Computed values

[r2SCAN+rVV10] Na6MnTe4 (No. 186): average volume of sodium atoms by Bader partitioning = 10.9 Å^3, average volume of manganese atoms by Bader partitioning = 16.2 Å^3, average volume of tellurium atoms by Bader partitioning = 60.5 Å^3
[DFT-r2SCAN] Ce2PuTaN5 (No. 36): on-site magnetic moment m_Pu = 3.75 μB
[DFT-r2SCAN] CaEu(CN2)Br2 (No. 8): hull distance = 14 meV per atom, cohesion energy = 5.01 eV/atom, crystallographic density Dx = 4.37 g/cm³
[DFT-r2SCAN] Ba2Mg3Pt2 (No. 12): B0 = 42 GPa